Simulation summary

According to RPBE//rev-vdW-DF2, SiBrI2 on Si-terminated HfSi(210) (b < c < a setting) (remark: the same calculation in rev-vdW-DF2 missed its lab check; some starts fell apart, so it may be short-lived) has a formation energy (against HBr(g), SiH4(g), HI(g) and H2(g)) of -3.19 eV.
At the RPBE//r2SCAN+rVV10 level, the reaction AlMe2(OiPr) → AlMe(OiPr)* + Me* (dissociative adsorption) on uncovered Al(111) surface (1.10 nm² supercell) (remark: r2SCAN+rVV10 missed its lab check on barriers) shows an activation barrier (from the adsorbed state) of 0.64 eV, a transition-state energy (relative to the separated reactants) of 0.31 eV and a reverse barrier of 0.13 eV.
At the LAK on r2SCAN geometries level, an In atom (bonded to 5 O; 3.66 Å from the defect) at an O vacancy with one H 2.9 Å away (charge -1; as H on metal; the missing O was bonded to 1 Ga and 3 Zn; the metals nearest to the vacant site are Zn at 1.7 Å, Ga at 1.7 Å, Zn at 1.7 Å, Zn at 2.6 Å and Zn at 2.9 Å) in amorphous mixed oxide of indium, gallium and zinc in the atomic proportions 1:3:6 (remark: such values missed their lab check, which had only other elements; a learned potential made the glass; metals trap two of the electrons, and in HSE06 such forms are almost never as stable as charge +1) shows a quadrupole coupling C_Q of ¹¹⁵In of 223 MHz.
At the HISS level, an O vacancy near the interface of orthorhombic HfO2(100) on amorphous SiO2 (0.7 Å into the orthorhombic HfO2 from interface 1) (remark: one site in one model; the defect moves or rebonds away from this site; the same calculation in HSE06 missed its lab check) shows a transition level above valence band of orthorhombic HfO2 (+2/0) of 5.95 eV.
At the rev-vdW-DF2 level, the band of the bend of OH bonded to In and Zn (the higher in wavenumber of 2 such; one mode per cell) at the reacting site after the step O-H* + O-SiH2(NHtBu)* → (O)2SiH2* + tBuNH2 (earlier: SiH2(NHtBu)2 binds at O-H and loses NHtBu as tBuNH2) on amorphous InGaZnO4 surface with 6.9 OH groups per nm² (1.2 nm² surface cell) (remark: such values missed their lab check in r2SCAN+rVV10; one small patch, and a learned potential made the glass; the product may have lower forms) shows a harmonic wavenumber of 857 cm-1.
According to HISS, a defect pair of substitutional S and substitutional Te in diamond cubic elemental silicon (total magnetization (μB): 1 for q = +1, 0 for q = 0) (remark: depends on the cell's size; such values missed their lab check) has an emission width at 0 K (electron capture at charge +1) of 0.03 eV and an emission width at 0 K (hole capture at charge 0) of 0.03 eV.
According to optB88-vdW//rev-vdW-DF2, SiCl4 adsorbed on silicon-terminated PtSi(011) (lattice axes b < a < c) with a precoverage of 17.7 Pt per nm² (supercell area of 1.58 nm²) (remark: the same calculation in rev-vdW-DF2 missed its lab check on clean surfaces; it binds differently on the clean surface) has a change in adsorption energy from the clean surface (positive if weaker) of -0.23 eV.
At the PBEsol on r2SCAN geometries level, Zn dissolved in niobium(III) nitride (NbN) [P-6m2] (rich limits from the elemental reference phases or the onset of spontaneous vacancy formation, neglecting secondary compound phases) (remark: the same calculation in r2SCAN missed its lab check) shows an equilibrium activation energy of diffusion by Nb vacancies, from its most stable site (Nb-rich) of 5.69 eV, an equilibrium activation energy of diffusion by N vacancies, from its most stable site (Nb-rich) of 5.97 eV, an equilibrium activation energy of diffusion by Nb vacancies, from its most stable site (N-rich) of 3.03 eV and an equilibrium activation energy of diffusion by N vacancies, from its most stable site (N-rich) of 13.96 eV.
According to r2SCAN-D4/SMD//B3LYP-D4, the Si-Si bond of the SiGe cluster model SiF3-Si(SiH3)(GeH3)2 undergoing oxidation by HO2⁻ in aqueous solution (microsolvated by 3 additional H2O, etchant at 1 M, multistep oxidative route, not the lowest identified) (remark: this method missed its lab check; rough, as a constrained structure stands in for a saddle) has a Gibbs energy barrier at 25 °C (largest rise from the reactants or any minimum reached first) of 38.7 kJ/mol.
At the r2SCAN+rVV10 level, the band of the symmetric Zr-C stretch of CH bonded to two C and Zr (mixed with the skeletal bend at Zr bonded to five C, two N and O; one mode per cell) at the reacting site after the step O-SiMe3* + ZrCp(NMe2)3 → O-Zr(C5H5)(NMe2)2* + SiMe3(NMe2) (earlier: SiMe3(NMe2) binds at O-H and loses NMe2 as HNMe2) on α-cristobalite SiO2(101) with 4.9 single silanols per nm² (1.6 nm² cell) (remark: not checked against measurements; the product may have lower forms; less sure, as it couples to atoms that were held) shows an infrared intensity (per cell, field normal to the surface) of 0.4 km/mol.
According to harmonic transition-state theory on RPBE//rev-vdW-DF2, the reaction Ni(iPr-amd)2* → Ni(iPr-amd)* + iPr-amd* on Al/Ni-terminated NiAl(110) precovered with 12.2 Al per nm² (1.64 nm² cell, iPr-amd: N,N'-diisopropylacetamidinate) (remark: the saddle has no imaginary mode on a rigid slab; the surface itself rearranges; may be too fast, as any rise to the separated fragments isn't counted) has a log10 of the reaction probability per collision from the gas (300 °C) of -6.6.
At the rev-vdW-DF2//r2SCAN+rVV10 level, RuCp2 adsorbed on hydroxylated MgO(111), with 13.1 bridging OH per nm² (adsorbed as the whole molecule, 1.09 per square nanometre) (remark: not checked against measurements) shows an adsorption energy (negative if bound) of -0.50 eV.